| compound | space group | case | method | remark | formation energy with the Fermi level at midgap [eV] |
|---|---|---|---|---|---|
| trigonal Mg2CdO3 | P-3m1, trigonal | lithium at the cadmium position, at the chemical potential limit most favorable to the defect | r2SCAN with HSE06 band edges | - | 0.15 |
| tetragonal HfTiO4 | I41/a, tetragonal | aluminum at the titanium position, at the chemical potential limit most favorable to the defect | r2SCAN with HSE06 band edges | - | 0.06 |
| monoclinic ZnTi(BO3)2 | P21/c, monoclinic | aluminum at the titanium position, at the chemical potential limit most favorable to the defect | r2SCAN with HSE06 band edges | further charges may be stable | 0.48 |
| ceria (CeO2) | Fm-3m, cubic | niobium at the cerium position, at the chemical potential limit most favorable to the defect | r2SCAN with HSE06 band edges | further charges may be stable | -0.10 |
| ZnSn2O5 | Cmcm | Sb on Sn's site, in the growth that favours it most | r2SCAN with HSE06 band edges | - | -1.03 |
| barytocalcite BaCa(CO3)2 | - | lanthanum at the barium position, at the chemical potential limit most favorable to the defect | r2SCAN with HSE06 band edges | - | 0.85 |
| triclinic AlVO4 | P-1, triclinic | silicon at the vanadium position, Wyckoff 2i, x = 0.2, y = 0.1, z = 0.84, growth conditions giving the defect its lowest formation energy | r2SCAN with HSE06 band edges | further charges may be stable | 1.14 |
| rhombohedral AgBiSe2 | - | native bismuth interstitial, at the chemical potential limit most favorable to the defect | r2SCAN with HSE06 band edges | further charges may be stable | 1.51 |